{"formula": "orthorhombic SrH4O3", "sg": "#26", "case": "ε_biax = +1.6% in the (100) plane, all other strains zero", "xc": "optB88-vdW", "remark": "doubtful", "direction-averaged hole mass mh (harmonic mean) [m0]": 3.211}